According to r2SCAN meta-GGA, Cr2ZnGa (space group I4/mmm, no. 139) (remark: doubtful) has a calculated energy gap of 0.00 eV.

At the HSE06 hybrid DFT level, a sheet of Sn2SeTe (+2.4% biaxial strain in its plane) shows a mean distance to the closest neighbouring atom of 2.799 Å, a thickness between the outermost atoms of 9.407 Å, a minimum first-shell coordination distance d_min of Se of 2.709 Å and a longest Se–X distance (X = first-shell neighbor) of 2.858 Å.

At the PET-OMat-S (machine-learned potential) level, V4AlGa (space group Cmmm) (remark: without LO-TO splitting) shows a highest phonon wavenumber at q = 0 (without LO–TO splitting) of 351 cm^-1.

At the DFT (PBEsol) level, CrPt6Al (space group P4/mmm, no. 123) shows an electronic DOS in a window of about ±0.2 eV centered on the Fermi energy of 1.096 states/eV per atom, a DOS spin polarization near EF of 47.33 %, a maximum spin magnetic moment on a single atom of 2.574 μB, a magnetocrystalline anisotropy energy (positive for an easy axis) of -0.055 meV atom⁻¹, a magnetocrystalline anisotropy constant K (K > 0 for an easy axis) of -0.613 MJ/m³ and an orbital magnetic moment of the most magnetic element of 0.131 μB.

According to DFT (PBEsol), Cd3ZnSe3Te (space group Pm) has a mean atomic volume of 28.0 A^3/atom.

According to HSE06 hybrid DFT, Sc2Rh4GaAl (space group P4/mmm, no. 123) has a lowest ω_opt(Γ) (< 0 if imaginary) of 141.9 cm^-1.

According to DFT (PBEsol), HfZrNb4Mo2C6 (space group Pm, no. 6) has a calculated energy gap of 0.00 eV.

At the WC level, divanadium phosphide (V2P) (space group I4/mcm, no. 140) shows an electronic DOS in a window of about ±0.2 eV centered on the Fermi energy of 1.001 states/eV per atom.